Calculated properties

| formula | system | method | remark | segregation energy from the film's middle (negative if favorable) [eV per Ca] |
|---|---|---|---|---|
| a free-standing (0001) film of 7 cation layers cut from wurtzite (P63mc) ZnO | 2×2 cell, with 2 × (OH⁻ added on the positive face and H⁺ added on the negative face), doped with 1 Ca for Zn per 36 Å² cell, dopants in the outermost cation layer at the polarization's positive face | PBEsol on r2SCAN+rVV10 geometries | the same calculation in r2SCAN+rVV10 missed its lab check | -1.148 |